DFT results

According to r2SCAN+rVV10, tetragonal Ac$_5$GaTe$_4$ in I4/m has a volume per atom of 37.2 Å³ per atom.

At the r2SCAN+rVV10 level, the (01-18) surface of Li3YIn4 in R-3m shows an electron work function of 3.65 eV.

At the phonons alone in r2SCAN, at 300 K level, orthorhombic Nd$_3$ZnO in Cmcm shows an electron mean free path λ at 300 K (r2SCAN) of 2.6 nm.

At the r²SCAN level, monoclinic Ce$_5$Ti$_2$O$_{12}$ in C2/m shows a formation enthalpy of -3.67 eV/atom.